DFT results

- a free-standing (110) film of 8 cation layers cut from polar orthorhombic (Pca21) HfO2, polar axis c, with 1 × (O added as a peroxide) on each face per 36 Å² cell: r²SCAN+rVV10 (remark: not checked against measurements) avg. bond length (cation layer no. 1 from the surface, top/bottom avg.) 2.100 Å, avg. bond length (cation layer no. 2 from the surface, top/bottom avg.) 2.116 Å, avg. bond length (cation layer no. 3 from the surface, top/bottom avg.) 2.128 Å, avg. bond length (cation layer no. 4 from the surface, top/bottom avg.) 2.127 Å
- substrate-free cubic CeO₂ film (Fm-3m fluorite phase, (111) orientation, 5 cation layers), with 3 × (O replaced by NH) on each face per 51 Å² cell: r²SCAN+rVV10 (remark: not checked against measurements) avg. bond length (cation layer no. 1 from the surface, top/bottom avg.) 2.371 Å, avg. bond length (cation layer no. 2 from the surface, top/bottom avg.) 2.350 Å, avg. bond length (cation layer no. 3 from the surface, top/bottom avg.) 2.350 Å
- free-standing (100) slab of antipolar orthorhombic (Pbca) Hf₀.₅Zr₀.₅O₂ with 6 cation layers, indexed on a 10.0 × 5.2 × 5.1 Å cell, Hf and Zr in alternate planes, with 2 × (O added as a peroxide) on each face per 27 Å² cell: r²SCAN+rVV10 (remark: not checked against measurements) avg. bond length (cation layer no. 1 from the surface, top/bottom avg.) 2.106 Å, avg. bond length (cation layer no. 2 from the surface, top/bottom avg.) 2.138 Å, avg. bond length (cation layer no. 3 from the surface, top/bottom avg.) 2.140 Å